Cu4MnSi2S7 (C2)
functional: r²SCAN
E_above_hull: 0.0 meV/atom
E_coh: 4.13 eV atom⁻¹
mass density: 3.90 g/cm3

C13H9ClO4 (P21)
functional: r²SCAN+rVV10
mean atomic volume: 10.0 Å³/atom

intermetallic MnCu3 (I4/mmm)
functional: r²SCAN
ρλ product along the least favorable axis: 10.7 ×10⁻¹⁶ Ω m²
transport spin polarization Pt: 52 %

BiHfTaO6 (P-31c)
functional: r²SCAN
CBM effective mass: 0.82 m_0

CdP4O11 (P-1)
functional: r²SCAN
enthalpy of formation: -2.16 eV atom⁻¹

C30H24N4O2 (P1)
functional: r²SCAN+rVV10
mean atomic volume: 9.5 Å³/atom

intermetallic Mg2Zr2GaAl (P-6m2)
functional: r²SCAN
Vzz at the Zr nucleus: -13.4 ×10²¹ V/m²
EFG asymmetry parameter η at the Zr site: 0.00
absolute value of eQV_zz/h at the zirconium nucleus: 57.0 MHz
highest pure quadrupole resonance frequency of zirconium: 17.1 MHz
Vzz at the Ga nucleus: 2.95 ×10²¹ V/m²
EFG asymmetry parameter η at the Ga site: 0.00

LiScZrS4 (Imma)
functional: r²SCAN
absolute value of eQV_zz/h at the scandium nucleus: 4.34 MHz
highest pure quadrupole resonance frequency of scandium: 0.907 MHz
Vzz at the Zr nucleus: -2.65 ×10²¹ V/m²
EFG asymmetry parameter η at the Zr site: 0.01
absolute value of eQV_zz/h at the zirconium nucleus: 11.3 MHz
highest pure quadrupole resonance frequency of zirconium: 3.38 MHz

barium calcium plutonium oxide Ba3CaPu2O9 (P-3m1)
functional: r²SCAN
enthalpy of formation: -3.18 eV atom⁻¹

rubidium copper mercury fluoride Rb3CuHg2F9 (C2/m)
functional: r²SCAN shifted to the HSE06 gap
long-wavelength refractive index: 1.61
optical permittivity ε_opt: 2.59
index of refraction n for 589 nm light: 1.64
long-wavelength birefringence: 0.016
Δn at 589 nm: 0.020
νd: 28

intermetallic CaMg9Al3 (C2/m)
functional: r²SCAN
bulk elastic modulus: 45 GPa

RbGeAt3 (P21/m)
functional: r²SCAN+rVV10
Vzz at the Rb nucleus: -1.29 ×10²¹ V/m²
EFG asymmetry parameter η at the Rb site: 0.30
absolute value of eQV_zz/h at the rubidium nucleus: 4.15 MHz
highest pure quadrupole resonance frequency of rubidium: 2.11 MHz
Vzz at the Ge nucleus: -5.58 ×10²¹ V/m²
EFG asymmetry parameter η at the Ge site: 0.09